First-principles data

| Formula | System | Theory | Remark | Log10 of the prefactor in s⁻¹ (including the zero-point term, 25 °C) | Log10 of the rate constant in s⁻¹ (once the molecule is beside the bond, 400 °C) | Log10 of the rate per bond in s⁻¹ (in equilibrium with the gas at 1 bar, 400 °C) | Log10 of the prefactor in s⁻¹ (including the zero-point term, 400 °C) | Log10 of the rate constant in s⁻¹ (once the molecule is beside the bond, 900 °C) | Log10 of the rate per bond in s⁻¹ (in equilibrium with the gas at 1 bar, 900 °C) |
|---|---|---|---|---|---|---|---|---|---|
| a-SiCN:H with 39 at.% H (modeled as Si36N22C28H54) | reaction Si-CH3 + NH3 → Si-NH2 + CH4 of one molecule with one Si-CH3 bond, for one 1.85 Å Si–C bond selected for low product energy, attacked Si coordinated by 2 N and 2 C, leaving C by 3 H and 1 Si, at 108°, 110° and 114° to the breaking bond | transition-state theory on r2SCAN+rVV10 | not checked against measurements; the glass is a bond-switching model; no tunnelling or back reaction | 13.6 | -15.3 | -20.5 | 12.5 | -3.8 | -9.6 |